First-principles data

Sn6InCu in R-3, uniaxial strain ∥ [1-100]: -3.6%
functional: LDA
average volume per atom: 24.9 A^3/atom